{"formula": "InAl2N3", "sg": "Cmc21", "case": "Zn substituting for Al (site 2 of 2), 1 in 8", "xc": "PBE+D3", "remark": "doubtful: the moment doesn't fit the electron count, so bands are partly filled on this k-mesh", "cell spin magnetic moment [μB]": 0.671, "maximum local spin moment [μB]": 0.144}
{"formula": "GeSi3O8", "sg": "P-4", "case": "Al substituting for Si (site 2 of 2), 1 in 6", "xc": "DFT (PBEsol)", "cell spin magnetic moment [μB]": 1, "maximum local spin moment [μB]": 0.147}
{"formula": "Ba2HF3", "sg": "R3m", "case": "S substituting for F (site 3 of 3), 1 in 12", "xc": "DFT (PBEsol)", "cell spin magnetic moment [μB]": 1, "maximum local spin moment [μB]": 0.325}
{"formula": "B1 CsCl", "case": "Te_Cl center, on 1 of 16 sublattice sites", "xc": "DFT (PBEsol)", "cell spin magnetic moment [μB]": 1, "maximum local spin moment [μB]": 0.344}